Crystal, Space group, System, Functional, Remark, Result
cubic Ti3Sn, "Pm-3m, #221", under +2.25% shear between [110] and [001], DFT-r2SCAN, -, DOS near E_F (about ±0.2 eV) 1.223 states/eV per atom; strain energy 2.786 meV atom⁻¹; shear stress σ_s 2.192 GPa
monoclinic Ru3Cu7, "Cm, #8", -, DFT-HSE06, doubtful: it includes the strain energy of another functional's geometry, enthalpy of formation 0.23 eV per atom